First-principles data

According to DFT-r2SCAN, trigonal strontium magnesium fluoride (SrMg2F6) (P-31m, #162) has an electrons per atom (filled shells, F 2p) of 5.8 and a band centre from the valence band top (filled shells, F 2p) of -0.99 eV.